Simulation summary

CaLi4AsP (P2/m) by GGA-PBEsol -> density 2.414 g/cm³, mean distance to the nearest neighbour 2.586 Å, lattice constant a 7.408 Å, lattice constant b 4.276 Å, lattice constant c 7.940 Å, β of the conventional cell 108.1 °
Au$_{3}$Ni$_{16}$PdV$_{4}$ (P$\bar{4}$3m) by r²SCAN -> density 10.75 g/cm³, mean distance to the nearest neighbour 2.443 Å, lattice constant a 6.575 Å, mean distance from Pd to its 16 nearest neighbours 2.736 Å, mean distance from Au to its 16 nearest neighbours 2.764 Å
Cs$_{2}$HSbZn (P2$_{1}$/m) by GGA-PBEsol -> density 4.391 g/cm³, mean distance to the nearest neighbour 2.489 Å, lattice constant a 7.661 Å, lattice constant b 4.486 Å, lattice constant c 10.60 Å, β of the conventional cell 109.5 °
SSc$_{2}$SeTe (Cm) by r2SCAN+rVV10 -> density 4.405 g/cm³, mean distance to the nearest neighbour 2.679 Å, lattice constant a 19.23 Å, lattice constant b 3.870 Å, lattice constant c 6.703 Å, β of the conventional cell 96.59 °
Ge$_{4}$N$_{4}$OS (Cm) by HSE06 -> density 4.502 g/cm³, mean distance to the nearest neighbour 1.839 Å, lattice constant a 5.752 Å, lattice constant b 9.910 Å, lattice constant c 5.107 Å, β of the conventional cell 90.70 °
Ba$_{2}$S$_{5}$SnSr$_{2}$ (Cm) by r²SCAN -> density 4.097 g/cm³, mean distance to the nearest neighbour 2.937 Å, lattice constant a 13.80 Å, lattice constant b 6.175 Å, lattice constant c 9.781 Å, β of the conventional cell 134.8 °
InLu$_{3}$O$_{4}$S$_{2}$ (P1) by r²SCAN -> density 7.463 g/cm³, mean distance to the nearest neighbour 2.211 Å, lattice constant a 6.536 Å, lattice constant b 6.834 Å, lattice constant c 7.683 Å, mean distance from O to its 4 nearest neighbours 2.293 Å
AgAs$_{3}$Ge$_{2}$ (Cc) by r²SCAN -> density 5.537 g/cm³, mean distance to the nearest neighbour 2.448 Å, lattice constant a 7.019 Å, lattice constant b 12.29 Å, lattice constant c 6.983 Å, β of the conventional cell 107.9 °
ordered Hf$_{0.5}$Zr$_{1.5}$IrGa$_{3}$ (R3m) by r²SCAN -> density 10.44 g/cm³, mean distance to the nearest neighbour 2.729 Å, lattice constant a 5.223 Å, lattice constant c 25.36 Å, mean distance from Hf to its 16 nearest neighbours 3.086 Å, mean distance from Zr to its 16 nearest neighbours 3.088 Å
Y6Rh4Zn3Au3 (Amm2) by r²SCAN -> density 8.754 g/cm³, mean distance to the nearest neighbour 2.737 Å, lattice constant a 7.509 Å, lattice constant b 12.38 Å, lattice constant c 7.071 Å, mean distance from Au to its 10 nearest neighbours 3.043 Å
AgAl$_{2}$CuS$_{3}$Te (P1) by r²SCAN -> density 4.289 g/cm³, mean distance to the nearest neighbour 2.350 Å, lattice constant a 5.613 Å, lattice constant b 5.715 Å, lattice constant c 6.623 Å, mean distance from Cu to its 4 nearest neighbours 2.412 Å
Ge$_{4}$S$_{5}$Sn$_{2}$Te (Pm) by GGA-PBEsol -> density 4.805 g/cm³, mean distance to the nearest neighbour 2.489 Å, lattice constant a 5.793 Å, lattice constant b 3.801 Å, lattice constant c 12.88 Å, β of the conventional cell 96.11 °